Simulation summary

With r2SCAN, we obtain for a (1 1 0)-oriented surface of Ti2FeCo3Si2 in Pn-3m an E_surf of 2.40 J/m2.